DFT (r2SCAN) predicts that BeHg4Se5 (I-4) ((001) in-plane biaxial strain of -2%) (remark: without LO-TO splitting) has a highest-frequency Γ mode without LO–TO splitting of 446 cm^-1.

hybrid DFT (HSE06) gives MoTaW4 (Cmmm) (remark: without LO-TO splitting) a highest-frequency Γ mode without LO–TO splitting of 254 cm^-1.

DFT (PBEsol) predicts that ScMnCuPt (F-43m) (remark: without LO-TO splitting) has a highest-frequency Γ mode without LO–TO splitting of 248 cm^-1.

PET-OMat-S (machine-learned potential) predicts that Ba3SrAg4Se6 (Cm) ((100) biaxial strain, ε_∥ = -1.5%, ε_⊥ = 0) (remark: without LO-TO splitting) has a highest-frequency Γ mode without LO–TO splitting of 171 cm^-1.

SevenNet-0+D3(BJ) (machine-learned potential) predicts that SnBr2I2 (C2/c) (at 4.5 GPa) (remark: without LO-TO splitting) has a highest-frequency Γ mode without LO–TO splitting of 260 cm^-1.

DFT (r2SCAN) gives Ti3NbPd2 (P4/mmm) (remark: without LO-TO splitting) a highest-frequency Γ mode without LO–TO splitting of 273 cm^-1.

r2SCAN+rVV10 predicts that SrPbCu2O2Se2 (P3m1) (on the lattice of SrPbCu2O2S2) (remark: without LO-TO splitting) has a highest-frequency Γ mode without LO–TO splitting of 541 cm^-1.

SevenNet-l3i5 (machine-learned potential) predicts that nickel sulfarsenide (Pmn21) (remark: without LO-TO splitting) has a highest-frequency Γ mode without LO–TO splitting of 303 cm^-1.

hybrid DFT (HSE06) gives BaIn2Ga2 (I4/mmm) ((110) in-plane biaxial strain of +3.6%) (remark: without LO-TO splitting) a highest-frequency Γ mode without LO–TO splitting of 182 cm^-1.

hybrid DFT (HSE06) gives TiSi2-type RuAl2 (+1.5% strain along the [010] axis, no transverse cell relaxation) (remark: without LO-TO splitting) a highest-frequency Γ mode without LO–TO splitting of 476 cm^-1.

DFT (PBEsol) predicts that CdSnPSb (I212121) (remark: without LO-TO splitting) has a highest-frequency Γ mode without LO–TO splitting of 299 cm^-1.

DFT (r2SCAN) predicts that Cd8S6SeTe (R3m) (+2% strain along the [0001] axis, no transverse cell relaxation) (remark: without LO-TO splitting) has a highest-frequency Γ mode without LO–TO splitting of 282 cm^-1.

HISS predicts that Ni3In2Bi (P6/mmm) (remark: without LO-TO splitting) has a highest-frequency Γ mode without LO–TO splitting of 239 cm^-1.

DFT (PBEsol) gives Eu4SSe2Te (Cmmm) (remark: without LO-TO splitting) a highest-frequency Γ mode without LO–TO splitting of 216 cm^-1.

HISS gives B3AlN3As (Cm) (remark: without LO-TO splitting) a highest-frequency Γ mode without LO–TO splitting of 1039 cm^-1.

DFT (LDA) predicts that bromine pentafluoride (Cmc21) (remark: without LO-TO splitting) has a highest-frequency Γ mode without LO–TO splitting of 639 cm^-1.